clean ruthenium (0001) surface, reaction Hf(NMe2)4 → Hf(NMe2)3* + NMe2* (Hf(NMe2)4 = tetrakis(dimethylamido)hafnium) at a full inhibitor layer of 1-octanethiol (bound by OctSH → C8H17S* + ½ H2; 5.7 per nm²), less one molecule per cell,, 1.57 nm² surface unit cell, gas-phase pressure of 10 Pa by transition-state theory on rev-vdW-DF2//r2SCAN+rVV10 (remark: not checked against measurements; from a constrained structure, not a true saddle; the final products' energy is unknown; the inhibitors move aside, over an unknown barrier; the reference layer relaxed to a lower form; with estimated vibrations) -> log10 of the net turnover frequency in s⁻¹ at 150 °C, neglecting competing reactions -65.8, log10 of the net turnover frequency in s⁻¹ at 250 °C, neglecting competing reactions -54.6, log10 of the net turnover frequency in s⁻¹ at 350 °C, neglecting competing reactions -46.8
amorphous SiO₂ with 4.1×10¹⁴ OH/cm², reaction Mo(MeCp)(CO)2(NO) → Mo(MeCp)(CO)(NO)* + CO (Mo(MeCp)(CO)2(NO) = dicarbonyl(methylcyclopentadienyl)(nitrosyl)molybdenum) at a full inhibitor layer of bis(dimethylamino)dimethylsilane (bound by SiMe2(NMe2)2 + H* → SiC4H12N* + C2H7N; 2.1 per nm²), 1.45 nm² surface unit cell, gas-phase pressure of 10 Pa by transition-state theory on ωB97M-V//r2SCAN+rVV10 (remark: not checked against measurements; an unconfirmed saddle; one patch of a glass that a learned potential made; the separated products may be too high; the slab has a lower form; with estimated vibrations) -> log10 of the net turnover frequency in s⁻¹ at 150 °C, neglecting competing reactions -14.1, log10 of the net turnover frequency in s⁻¹ at 250 °C, neglecting competing reactions -11.8, log10 of the net turnover frequency in s⁻¹ at 350 °C, neglecting competing reactions -10.2
amorphous HfO₂ with 6.7×10¹⁴ OH/cm², reaction O-H* + Hf(NMe2)4 → O-Hf(NMe2)3* + HNMe2 (Hf(NMe2)4 = tetrakis(dimethylamido)hafnium) at a full inhibitor layer of imidazole (bound by imidazole + OH* → C3H3N2* + H2O; 3.3 per nm²), 1.19 nm² surface unit cell, gas-phase pressure of 10 Pa by transition-state theory on HSE06-D3(BJ)//r2SCAN+rVV10 (remark: not checked against measurements; one patch of a glass that a learned potential made; with estimated vibrations) -> log10 of the net turnover frequency in s⁻¹ at 150 °C, neglecting competing reactions 4.1, log10 of the net turnover frequency in s⁻¹ at 250 °C, neglecting competing reactions 4.1, log10 of the net turnover frequency in s⁻¹ at 350 °C, neglecting competing reactions 4.0
bare W(110), reaction [C6H5N]H* + Ru(EtCp)2 → [C6H5N]Ru(EtCp)* + EtCpH (Ru(EtCp)2 = bis(ethylcyclopentadienyl)ruthenium) at a full inhibitor layer of aniline (bound by aniline → C6H6N* + ½ H2; 2.7 per nm²), 1.48 nm² cell, gas at 10 Pa by transition-state theory on optB88-vdW//r2SCAN+rVV10 (remark: not checked against measurements; an upper limit; assumes that the by-product leaves freely; the final products' energy is unknown; with estimated vibrations) -> log10 of the net turnover frequency in s⁻¹ at 150 °C, neglecting competing reactions -23.9, log10 of the net turnover frequency in s⁻¹ at 250 °C, neglecting competing reactions -19.7, log10 of the net turnover frequency in s⁻¹ at 350 °C, neglecting competing reactions -16.8
O-terminated TiN(111) with 1 ML O on the sites of the next N layer and H on 1/3 of the O atoms, reaction O-H* + Hf(NMe2)4 → O-Hf(NMe2)3* + HNMe2 (Hf(NMe2)4 = tetrakis(dimethylamido)hafnium) at a full inhibitor layer of 3-hexyne (bound by hexyne + H* → C6H11*; 3.1 per nm²), less one molecule per cell,, 1.62 nm² surface unit cell, gas-phase pressure of 10 Pa by transition-state theory on r2SCAN+rVV10 (remark: not checked against measurements; from a constrained structure, not a true saddle; other bonds change too; with estimated vibrations) -> log10 of the net turnover frequency in s⁻¹ at 150 °C, neglecting competing reactions -13.4, log10 of the net turnover frequency in s⁻¹ at 250 °C, neglecting competing reactions -11.9, log10 of the net turnover frequency in s⁻¹ at 350 °C, neglecting competing reactions -10.8
clean copper (110) surface, reaction Ru(tmm)(CO)3 → Ru(tmm)(CO)2* + CO* (Ru(tmm)(CO)3 = tricarbonyl(trimethylenemethane)ruthenium) at a full inhibitor layer of aniline (bound by aniline → C6H6N* + ½ H2; 3.7 per nm²), less one molecule per cell,, 1.08 nm² surface unit cell, gas-phase pressure of 10 Pa by transition-state theory on optB88-vdW//r2SCAN+rVV10 (remark: not checked against measurements; the inhibitors move aside, over an unknown barrier; the product can fall back, so it assumes a further step that takes 1 s; the top may be a constrained point on the way into the layer; with estimated vibrations) -> log10 of the net turnover frequency in s⁻¹ at 150 °C, neglecting competing reactions -9.9, log10 of the net turnover frequency in s⁻¹ at 250 °C, neglecting competing reactions -10.7, log10 of the net turnover frequency in s⁻¹ at 350 °C, neglecting competing reactions -11.1